DFT results

According to r2SCAN, O₆Pb₂SnTi (space group P4mm) (+2% biaxial strain in the (001) plane) has a calculated smallest direct gap of 2.729 eV.